{"compound": "Ag2GaAl3", "space_group": "P21/m", "method": "r2SCAN", "average atomic basin volume of silver from Bader analysis [Å^3]": 23.8, "average atomic basin volume of gallium from Bader analysis [Å^3]": 22.0, "average atomic basin volume of aluminum from Bader analysis [Å^3]": 12.9}
{"compound": "orthorhombic Nb2O5", "space_group": "#19", "method": "r2SCAN", "average atomic basin volume of niobium from Bader analysis [Å^3]": 9.9, "average atomic basin volume of oxygen from Bader analysis [Å^3]": 15.9}
{"compound": "tetragonal MnPd14Bi", "space_group": "#123", "method": "r2SCAN", "average atomic basin volume of manganese from Bader analysis [Å^3]": 11.1, "average atomic basin volume of palladium from Bader analysis [Å^3]": 15.6, "average atomic basin volume of bismuth from Bader analysis [Å^3]": 17.2}
{"compound": "cubic La3RuBr3", "space_group": "#214", "method": "r²SCAN+rVV10", "average atomic basin volume of lanthanum from Bader analysis [Å^3]": 24.1, "average atomic basin volume of ruthenium from Bader analysis [Å^3]": 32.5, "average atomic basin volume of bromine from Bader analysis [Å^3]": 37.7}
{"compound": "triclinic V4O7F5", "space_group": "#1", "method": "r²SCAN+U", "average atomic basin volume of vanadium from Bader analysis [Å^3]": 6.6, "average atomic basin volume of oxygen from Bader analysis [Å^3]": 14.5, "average atomic basin volume of fluorine from Bader analysis [Å^3]": 13.2}
{"compound": "rhombohedral CeU4O10", "space_group": "#166", "method": "r²SCAN+U", "average atomic basin volume of cerium from Bader analysis [Å^3]": 16.1, "average atomic basin volume of uranium from Bader analysis [Å^3]": 15.9, "average atomic basin volume of oxygen from Bader analysis [Å^3]": 12.6}
{"compound": "orthorhombic Cr3CoN", "space_group": "#63", "method": "r2SCAN", "average atomic basin volume of chromium from Bader analysis [Å^3]": 10.5, "average atomic basin volume of cobalt from Bader analysis [Å^3]": 14.4, "average atomic basin volume of nitrogen from Bader analysis [Å^3]": 9.2}
{"compound": "hexagonal UCr6P4", "space_group": "#187", "method": "r2SCAN", "average atomic basin volume of uranium from Bader analysis [Å^3]": 19.0, "average atomic basin volume of chromium from Bader analysis [Å^3]": 10.8, "average atomic basin volume of phosphorus from Bader analysis [Å^3]": 17.4}